Simulation summary

## CrN$_{2}$ in P$\bar{6}$m2, (11$\bar{2}$0)-oriented surface, slab thickness = 5.4 Å
DFT (PBEsol) results
surface energy: 3.13 J/m^2

## monoclinic Hg₄MgSTeSe₃ in No. 6
N12 results
remark: doubtful: it includes the strain energy of another functional's geometry
formation energy: -0.28 eV/atom